Computed values

tetragonal BeLiVO4 [I-4] | RPA@r²SCAN | formation energy: -2.5 eV/atom
AgHg2InSe2S2 [Fmm2] | r²SCAN+SOC | formation energy: -0.4 eV/atom
hexagonal YTlSe2 [P63/mmc] | PET-OMAD-S (machine-learned potential) | formation energy: -1.4 eV/atom
monoclinic HfTi3C2 [Pm] | r²SCAN | formation energy: -0.8 eV/atom
trigonal Ga3Al3Sb4As2 [P3m1] | r²SCAN | formation energy: -0.3 eV/atom
orthorhombic GaAl2P2N [Imm2] | PBEsol | formation energy: -0.5 eV/atom
rhombohedral SrVO2 [R-3m] | HSE06 (remark: not the ground state) | formation energy: -2.5 eV/atom
Ba2SnS4 [P21/m] | LDA (remark: doubtful: it includes the strain energy of another functional's geometry) | formation energy: -1.5 eV/atom
tetragonal Rb2LiTcO4 [I-4] | MACE-MPA-0 (machine-learned potential) | formation energy: -1.7 eV/atom
monoclinic NaAuSrSe2 [P2/c] | PBEsol | formation energy: -1.1 eV/atom
trigonal SrCaNI [P-3m1] | r²SCAN+rVV10+SOC | formation energy: -1.5 eV/atom
Sn3PtS4Se2Te2 [P1] | rVV10 | formation energy: -0.3 eV/atom
tetragonal BaAu2Te2 [I4/mmm] | LDA | formation energy: -0.6 eV/atom
orthorhombic Ti4Pt4Ge3Si [Amm2] | rev-vdW-DF2 (remark: doubtful: it includes the strain energy of another functional's geometry) | formation energy: -0.9 eV/atom
hexagonal Ta3RuV2N6 [P-6] | r²SCAN | formation energy: -0.8 eV/atom
tetragonal Cu2ScAlSe4 [I-42m] | HSE06 | formation energy: -1.0 eV/atom